formula	system	functional	remark	result
t-Hf0.5Zr0.5O2 (space group P42/nmc) with 12.5% Mo on the cation sublattice and 6.25% compensating cation vacancies per cation site	unstressed, disorder represented by a single Zr14Hf12Mo4O64 quasirandom cell	HSE	the same calculation in r2SCAN+rVV10 missed its lab check; the tetragonal cell is distorted, and is tetragonal only on average	average low-frequency dielectric constant at constant strain 30.8; minimum principal static dielectric constant (clamped, constant strain) 23.1; ε2^S (static, ε1^S ≤ ε2^S ≤ ε3^S, principal values) 33.9; greatest principal value of the static relative permittivity tensor at zero strain change 35.5
rutile TiO2 with 2 Ti replaced by La and 1 oxygen vacancy in a supercell of 8 formula units	single-domain (110) film at 0 K, biaxial strain of 0%, lowest-energy atomic arrangement found, space group P1, ideal rutile basis with a ≤ b, constant-strain values	DFT-LDA	the same calculation in r2SCAN+rVV10 missed its lab check; the rutile cell is partly reconstructed; for one orientation of the dopants; undoped rutile TiO2 comes out much too soft	orientationally averaged static dielectric constant 22.9; total (electronic + ionic) out-of-plane dielectric constant 13.4; a-axis static dielectric constant 21.5; static dielectric tensor component εbb 22.2; εc(0) 24.9
Sc-substituted polar orthorhombic Hf0.5Zr0.5O2 with Sc on 6.25% of cation sites and 1.56% of the O sites vacant to compensate it	unstressed, disorder represented by a single Hf15Zr15Sc2O63 quasirandom cell	DFT-LDA	-	average low-frequency dielectric constant at constant strain 22.6; clamped static relative permittivity along a (long axis) 19.9; constant-strain static dielectric constant, b-axis component 24.2; static dielectric constant along the polar c axis at fixed strain 23.8
Hf0.5Zr0.5O2:Ca (6.25 cat%) in the monoclinic P21/c phase with compensating V_O on 3.12% of sites	-2% biaxial strain relative to the polar phase's (001) plane, lowest-energy orientation for this phase, one Hf15Zr15Ca2O62 SQS cell	DFT-LDA	not checked against measurements	average low-frequency dielectric constant at constant strain 17.2; static permittivity normal to the film at fixed strain, with its long axis along the film's normal and its twofold axis in the film's plane 14.9; ε∞ (mean) 5.04; minimum principal static dielectric constant (clamped, constant strain) 14.7; ε2^S (static, ε1^S ≤ ε2^S ≤ ε3^S, principal values) 17.9; greatest principal value of the static relative permittivity tensor at zero strain change 18.9
tetragonal (P42/nmc) ZrO2 with Pb on 9.38% of the cation sites and compensating vacancies on 4.69% of the O sites	stress-free, one quasi-random Zr29Pb3O61 cell	r²SCAN	the same calculation in r2SCAN+rVV10 missed its lab check; the tetragonal cell is distorted, and is tetragonal only on average	average low-frequency dielectric constant at constant strain 32.6; minimum principal static dielectric constant (clamped, constant strain) 26.7; ε2^S (static, ε1^S ≤ ε2^S ≤ ε3^S, principal values) 33.0; greatest principal value of the static relative permittivity tensor at zero strain change 38.2
polar orthorhombic (space group No. 29) ZrO2 co-substituted with Y (12.5% of cation sites) and Ge (6.25% of cation sites) plus compensating O-site vacancies (3.12% of O sites)	unstressed, disorder represented by a single Zr26Y4Ge2O62 quasirandom cell	r²SCAN	the polar phase is strongly distorted	average low-frequency dielectric constant at constant strain 29.7; clamped static relative permittivity along a (long axis) 21.8; constant-strain static dielectric constant, b-axis component 27.6; static dielectric constant along the polar c axis at fixed strain 39.8
HfO2:Sc (6.25 cat%) in the monoclinic P21/c phase with compensating V_O on 1.56% of sites	0% biaxial strain relative to the polar phase's (111) plane, lowest-energy orientation for this phase, one Hf30Sc2O63 SQS cell	r²SCAN+rVV10	not checked against measurements; the monoclinic phase is strongly distorted	average low-frequency dielectric constant at constant strain 24.1; static out-of-plane κ at fixed strain, long axis ≈55° and twofold axis ≈55° from the film normal, normal within its acute angle 20.9; ε∞ (mean) 4.53; minimum principal static dielectric constant (clamped, constant strain) 15.4; ε2^S (static, ε1^S ≤ ε2^S ≤ ε3^S, principal values) 21.9; greatest principal value of the static relative permittivity tensor at zero strain change 35.1
(Al, F) co-substituted perovskite SrHfO3 (1 Al on Hf sites and 1 F on O sites per 8 formula units)	most stable configuration found, fully relaxed, P1 symmetry, pseudocubic a ≤ b ≤ c, clamped single-domain values at 0 K	GGA-PBEsol	the same calculation in r2SCAN+rVV10 missed its lab check	orientationally averaged static dielectric constant 29.5; a-axis static dielectric constant 28.5; static dielectric tensor component εbb 27.7; εc(0) 32.2
Ce-doped polar orthorhombic ZrO2 (Pca2₁) with Ce on 6.25% of cation sites	unstressed, disorder represented by a single Zr30Ce2O64 quasirandom cell	r²SCAN	-	average low-frequency dielectric constant at constant strain 27.2; clamped static relative permittivity along a (long axis) 22.8; constant-strain static dielectric constant, b-axis component 29.1; static dielectric constant along the polar c axis at fixed strain 29.7
CaTiO3 crystallized in a perovskite lattice	(110) film at +2% biaxial strain, space group Pna21, pseudocubic axes a ≤ b, single domain at 0 K and fixed strain	DFT-LDA	the same calculation in r2SCAN+rVV10 missed its lab check; the cell is polar, so this may be a frozen ferroelectric's response; r2SCAN+rVV10 overestimates undoped CaTiO3's permittivity	orientationally averaged static dielectric constant 137; total (electronic + ionic) out-of-plane dielectric constant 154; a-axis static dielectric constant 152; static dielectric tensor component εbb 152; εc(0) 105
monoclinic (P21/c) Hf0.5Zr0.5O2 with Al on 12.5% of the cation sites, Ge on 6.25% of the cation sites and compensating vacancies on 3.12% of the O sites	stress-free, one quasi-random Hf13Zr13Al4Ge2O62 cell	r²SCAN	-	average low-frequency dielectric constant at constant strain 18.8; minimum principal static dielectric constant (clamped, constant strain) 16.7; ε2^S (static, ε1^S ≤ ε2^S ≤ ε3^S, principal values) 19.1; greatest principal value of the static relative permittivity tensor at zero strain change 20.4
Ce-doped polar orthorhombic HfO2 (Pca2₁) with Ce on 6.25% of cation sites	(111) layer biaxially strained by -3%, one Hf30Ce2O64 quasirandom cell, no configurational averaging	DFT-LDA	not checked against measurements	average low-frequency dielectric constant at constant strain 21.6; static dielectric constant normal to the film at fixed strain 23.2; ε∞ (mean) 5.36; clamped static relative permittivity along a (long axis) 18.9; constant-strain static dielectric constant, b-axis component 22.9; static dielectric constant along the polar c axis at fixed strain 22.8
perovskite SrTiO3 with 1 Sr replaced by Ba in a supercell of 4 formula units	(001) film at -1% biaxial strain, space group Cmm2, pseudocubic axes a ≤ b, single domain at 0 K and fixed strain	DFT-LDA	the same calculation in r2SCAN+rVV10 missed its lab check; for one orientation of the dopants; the cell is polar, so this may be a frozen ferroelectric's response; omits the quantum motion that keeps real SrTiO3 non-polar	orientationally averaged static dielectric constant 182; total (electronic + ionic) out-of-plane dielectric constant 108; a-axis static dielectric constant 192; static dielectric tensor component εbb 248; εc(0) 108
rock-salt-structured MgO with Mg-site Be substitution (2 in 16 f.u.)	one quasi-random cell, (111) film at +1% biaxial strain, space group P1, pseudocubic axes a ≤ b ≤ c, single domain at 0 K and fixed strain	r²SCAN+rVV10 with PBEsol's Born charges and ε∞	this method missed its lab check; r2SCAN+rVV10 misses the rise in permittivity seen in real (Be,Mg)O films	orientationally averaged static dielectric constant 9.97; total (electronic + ionic) out-of-plane dielectric constant 9.77; a-axis static dielectric constant 9.66; static dielectric tensor component εbb 9.69; εc(0) 10.6
Si-substituted rutile TiO2 (1 Si_Ti per 16-f.u. cell)	stress-free, space group Fmmm, the ideal rutile cell's axes a ≤ b, single domain at 0 K and fixed strain	r²SCAN+rVV10 with PBEsol's Born charges and ε∞	this method missed its lab check; functionals disagree on whether it's polar; undoped rutile TiO2 comes out much too soft	orientationally averaged static dielectric constant 225; a-axis static dielectric constant 148; static dielectric tensor component εbb 148; εc(0) 379
(La, Ta)-codoped t-Hf0.5Zr0.5O2 (P42/nmc) with dopants on 6.25% and 6.25% of cation sites, respectively	unstressed, disorder represented by a single Hf14Zr14La2Ta2O64 quasirandom cell	GGA-PBEsol	the same calculation in r2SCAN+rVV10 missed its lab check	average low-frequency dielectric constant at constant strain 60.3; minimum principal static dielectric constant (clamped, constant strain) 23.7; ε2^S (static, ε1^S ≤ ε2^S ≤ ε3^S, principal values) 77.9; greatest principal value of the static relative permittivity tensor at zero strain change 79.4
t-phase HfO2 (P42/nmc) with 3.12% Pb (cation-site basis) and 1.56% compensating O vacancies (O-site basis)	unstressed, disorder represented by a single Hf31PbO63 quasirandom cell	HSE	the same calculation in r2SCAN+rVV10 missed its lab check; the tetragonal cell is distorted, and is tetragonal only on average	average low-frequency dielectric constant at constant strain 28.8; minimum principal static dielectric constant (clamped, constant strain) 22.3; ε2^S (static, ε1^S ≤ ε2^S ≤ ε3^S, principal values) 31.1; greatest principal value of the static relative permittivity tensor at zero strain change 33.0
titanium-doped Hf0.5Zr0.5O2, monoclinic P21/c polymorph, 6.25% cation-site doping	-2% biaxial strain relative to the polar phase's (001) plane, lowest-energy orientation for this phase, one Hf15Zr15Ti2O64 SQS cell	r²SCAN+rVV10	not checked against measurements	average low-frequency dielectric constant at constant strain 18.8; static permittivity normal to the film at fixed strain, with its long axis along the film's normal and its twofold axis in the film's plane 15.8; ε∞ (mean) 4.89; minimum principal static dielectric constant (clamped, constant strain) 15.3; ε2^S (static, ε1^S ≤ ε2^S ≤ ε3^S, principal values) 20.0; greatest principal value of the static relative permittivity tensor at zero strain change 21.0
perovskite SrTiO3 with 1 Zr for Ti in 4 formula units	(110) film at 0% biaxial strain, space group P1, pseudocubic axes a ≤ b, single domain at 0 K and fixed strain	r²SCAN+rVV10 with PBEsol's Born charges and ε∞	this method missed its lab check; for one orientation of the dopants; the cell is polar, so this may be a frozen ferroelectric's response; omits the quantum motion that keeps real SrTiO3 non-polar	orientationally averaged static dielectric constant 80.8; total (electronic + ionic) out-of-plane dielectric constant 82.3; a-axis static dielectric constant 90.8; static dielectric tensor component εbb 97.7; εc(0) 53.7
(La, Nb)-codoped t-ZrO2 (P42/nmc) with dopants on 3.12% and 3.12% of cation sites, respectively	unstressed, disorder represented by a single Zr30LaNbO64 quasirandom cell	HSE	the same calculation in r2SCAN+rVV10 missed its lab check	average low-frequency dielectric constant at constant strain 54.1; minimum principal static dielectric constant (clamped, constant strain) 19.3; ε2^S (static, ε1^S ≤ ε2^S ≤ ε3^S, principal values) 68.0; greatest principal value of the static relative permittivity tensor at zero strain change 74.8
tetragonal P42/nmc phase of ZrO2 with Gd (12.5% of cation sites) and Ge (6.25% of cation sites), charge-balanced by vacancies on 3.12% of the O sublattice	unstressed, disorder represented by a single Zr26Gd4Ge2O62 quasirandom cell	r²SCAN+rVV10	this method missed its lab check; the tetragonal cell is distorted, and is tetragonal only on average	average low-frequency dielectric constant at constant strain 30.9; minimum principal static dielectric constant (clamped, constant strain) 26.3; ε2^S (static, ε1^S ≤ ε2^S ≤ ε3^S, principal values) 30.6; greatest principal value of the static relative permittivity tensor at zero strain change 35.7
P42/nmc HfO2 containing 6.25% uncompensated V_O per O site	fully relaxed Hf32O60 supercell	r²SCAN+rVV10	this method missed its lab check; the tetragonal cell is distorted, and is tetragonal only on average	average low-frequency dielectric constant at constant strain 41.2; minimum principal static dielectric constant (clamped, constant strain) 19.2; ε2^S (static, ε1^S ≤ ε2^S ≤ ε3^S, principal values) 43.3; greatest principal value of the static relative permittivity tensor at zero strain change 61.1
t-phase HfO2 (P42/nmc) with 18.8% Al (cation-site basis) and 4.69% compensating O vacancies (O-site basis)	unstressed, disorder represented by a single Hf26Al6O61 quasirandom cell	r²SCAN+rVV10	this method missed its lab check; the tetragonal cell is distorted, and is tetragonal only on average	average low-frequency dielectric constant at constant strain 23.4; minimum principal static dielectric constant (clamped, constant strain) 17.9; ε2^S (static, ε1^S ≤ ε2^S ≤ ε3^S, principal values) 24.2; greatest principal value of the static relative permittivity tensor at zero strain change 28.1
monoclinic (P21/c) Hf0.5Zr0.5O2 with Sr on 6.25% of the cation sites and compensating vacancies on 3.12% of the O sites	clamped to the polar phase's (111) plane at 0% biaxial strain, in its own lowest orientation, one quasi-random Hf15Zr15Sr2O62 cell	r²SCAN	not checked against measurements; the monoclinic phase is strongly distorted	average low-frequency dielectric constant at constant strain 22.7; static out-of-plane κ at fixed strain, long axis ≈55° and twofold axis ≈55° from the film normal, normal within its acute angle 20.9; ε∞ (mean) 4.57; minimum principal static dielectric constant (clamped, constant strain) 17.3; ε2^S (static, ε1^S ≤ ε2^S ≤ ε3^S, principal values) 22.5; greatest principal value of the static relative permittivity tensor at zero strain change 28.5
polar orthorhombic (Pca21) ZrO2 with Si on 3.12% of the cation sites	stress-free, one quasi-random Zr31SiO64 cell	r²SCAN	-	average low-frequency dielectric constant at constant strain 26.8; clamped static relative permittivity along a (long axis) 21.4; constant-strain static dielectric constant, b-axis component 29.1; static dielectric constant along the polar c axis at fixed strain 29.7
Ba-substituted polar orthorhombic ZrO2 with Ba on 6.25% of cation sites and 3.12% of the O sites vacant to compensate it	(111) layer biaxially strained by +2%, one Zr30Ba2O62 quasirandom cell, no configurational averaging	r²SCAN	not checked against measurements; the polar phase is strongly distorted	average low-frequency dielectric constant at constant strain 32.6; static dielectric constant normal to the film at fixed strain 33.1; ε∞ (mean) 4.91; clamped static relative permittivity along a (long axis) 23.6; constant-strain static dielectric constant, b-axis component 32.1; static dielectric constant along the polar c axis at fixed strain 42.1
Hf0.5Zr0.5O2:Zn (3.12 cat%) in the monoclinic P21/c phase with compensating V_O on 1.56% of sites	-2% biaxial strain relative to the polar phase's (111) plane, lowest-energy orientation for this phase, one Zr16Hf15ZnO63 SQS cell	r²SCAN	not checked against measurements; the monoclinic phase is strongly distorted	average low-frequency dielectric constant at constant strain 22.0; static out-of-plane κ at fixed strain, long axis ≈55° and twofold axis ≈55° from the film normal, normal within its acute angle 20.7; ε∞ (mean) 4.67; minimum principal static dielectric constant (clamped, constant strain) 16.2; ε2^S (static, ε1^S ≤ ε2^S ≤ ε3^S, principal values) 21.4; greatest principal value of the static relative permittivity tensor at zero strain change 28.3
tetragonal (P42/nmc) HfO2 with Be on 3.12% of the cation sites and compensating vacancies on 1.56% of the O sites	stress-free, one quasi-random Hf31BeO63 cell	HSE	the same calculation in r2SCAN+rVV10 missed its lab check; the tetragonal cell is distorted, and is tetragonal only on average; the cell is held, and may deform if free	average low-frequency dielectric constant at constant strain 34.0; minimum principal static dielectric constant (clamped, constant strain) 19.3; ε2^S (static, ε1^S ≤ ε2^S ≤ ε3^S, principal values) 37.4; greatest principal value of the static relative permittivity tensor at zero strain change 45.2
t-phase HfO2 (P42/nmc) with 3.12% Sr (cation-site basis) and 1.56% compensating O vacancies (O-site basis)	-3% biaxial strain relative to the polar phase's (111) plane, lowest-energy orientation for this phase, one Hf31SrO63 SQS cell	r²SCAN	the same calculation in r2SCAN+rVV10 missed its lab check; the tetragonal cell is distorted, and is tetragonal only on average	average low-frequency dielectric constant at constant strain 23.1; static κ normal to the film at fixed strain, fourfold axis about 55° off the film normal 19.6; minimum principal static dielectric constant (clamped, constant strain) 18.1; ε2^S (static, ε1^S ≤ ε2^S ≤ ε3^S, principal values) 21.1; greatest principal value of the static relative permittivity tensor at zero strain change 30.0
perovskite SrTiO3 with 1 Ti replaced by Hf in a supercell of 4 formula units	(111) film clamped to the lattice of SrRuO3, space group P1, pseudocubic axes a ≤ b ≤ c, single domain at 0 K and fixed strain	GGA-PBEsol	the same calculation in r2SCAN+rVV10 missed its lab check; functionals disagree over twofold along one direction; for one orientation of the dopants; the cell is polar, so this may be a frozen ferroelectric's response; omits the quantum motion that keeps real SrTiO3 non-polar	orientationally averaged static dielectric constant 137; total (electronic + ionic) out-of-plane dielectric constant 148; a-axis static dielectric constant 190; static dielectric tensor component εbb 166; εc(0) 54.0
Y-substituted polar orthorhombic Hf0.5Zr0.5O2 with Y on 6.25% of cation sites and 1.56% of the O sites vacant to compensate it	(001) layer biaxially strained by 0%, one Hf15Zr15Y2O63 quasirandom cell, no configurational averaging	r²SCAN+rVV10	not checked against measurements	average low-frequency dielectric constant at constant strain 22.8; static dielectric constant normal to the film at fixed strain 24.6; ε∞ (mean) 4.82; clamped static relative permittivity along a (long axis) 19.8; constant-strain static dielectric constant, b-axis component 24.1; static dielectric constant along the polar c axis at fixed strain 24.6
(Y, Ta)-codoped t-Hf0.5Zr0.5O2 (P42/nmc) with dopants on 6.25% and 6.25% of cation sites, respectively	0% biaxial strain relative to the polar phase's (001) plane, lowest-energy orientation for this phase, one Hf14Zr14Y2Ta2O64 SQS cell	r²SCAN+rVV10	this method missed its lab check; linear only in small fields	average low-frequency dielectric constant at constant strain 64.0; out-of-plane static dielectric constant (constant strain, c axis in plane) 95.7; minimum principal static dielectric constant (clamped, constant strain) 19.4; ε2^S (static, ε1^S ≤ ε2^S ≤ ε3^S, principal values) 76.4; greatest principal value of the static relative permittivity tensor at zero strain change 96.4